Crystal; System; Method; Remark; kt2 (electromechanical coupling) [%]
wurtzite GaN with Ca on 16.7% of the cation sites and Hf on 16.7% of the cation sites; (0001) film at +2% biaxial strain, one quasi-random Ga32Ca8Hf8N48 cell; PBEsol; not checked against measurements; 13.2